r2SCAN run on MgSnZr4 (I422), at the lattice parameters of Zr4AlSn finished: (ρλ)_c = 14.58 10⁻¹⁶ Ω m²
r2SCAN run on Lu3N2 (R-3m) finished: (ρλ)_c = 62.36 10⁻¹⁶ Ω m²
r2SCAN run on Ge2Ni2Zr (I4/mmm) finished: (ρλ)_c = 7.958 10⁻¹⁶ Ω m²
r2SCAN run on AlIn2NSb2 (P3m1), at 4 gigapascals finished: (ρλ)_c = 83.78 10⁻¹⁶ Ω m²
r2SCAN run on GaOSc2Zr (P4/mmm) finished: (ρλ)_c = 15.69 10⁻¹⁶ Ω m²
r2SCAN run on LaRu2Sb2 (I4/mmm) finished: (ρλ)_c = 12.06 10⁻¹⁶ Ω m²
r2SCAN run on La3O2S (P-3m1), at the lattice parameters of La3N2S finished: (ρλ)_c = 14.46 10⁻¹⁶ Ω m²
r2SCAN run on Ag4Si (I-42m) finished: (ρλ)_c = 36.91 10⁻¹⁶ Ω m²